formula  symmetry  method  result
In2AlF6  C2/m  r²SCAN  shear modulus G 32.3 GPa; elastic modulus (E) 82.1 GPa; Poisson's ratio ν 0.27; mass density 4.95 g/cm^3; K 57.8 GPa; elastic anisotropy (universal index) 3.0
Pd4AuSe8  F-43m  r²SCAN  cell volume per atom 22.8 A^3/atom